Computed values

We ran PBEsol on r2SCAN+rVV10 geometries on a free-standing (001) slab of monoclinic (P21/c) HfO2 with 2 cation layers (H2O adsorbed on both faces, 2 per 26 Å² on each) (remark: not checked against measurements; sensitive to the arrangement of H) and found that its magnitude of the vacuum potential step across the slab is 0.00 eV. We ran LDA on r2SCAN+rVV10 geometries on a t-ZrO2 (100) slab in vacuum (P42/nmc, 8 cation layers) (reference cell for hkl: 3.6 × 3.6 × 5.2 Å, O → NH substitutions per face: 1 per 37 Å²) (remark: not checked against measurements; it may have no barrier to the lower form; sensitive to the arrangement of H; only metastable) and found that its magnitude of the vacuum potential step across the slab is 0.00 eV. When a free-standing (001) slab of monoclinic (P21/c) Hf0.5Zr0.5O2 with 6 cation layers (alternating Hf/Zr layers, coverage of 2 NH3 per 27 Å² surface cell on each side) is calculated with HSE06 on r2SCAN+rVV10 geometries (remark: not checked against measurements; sensitive to the arrangement of H), the magnitude of the vacuum potential step across the slab is 0.18 eV and the IE shift vs. bare film (from bulk E_v, avg. of both faces) is -3.12 eV.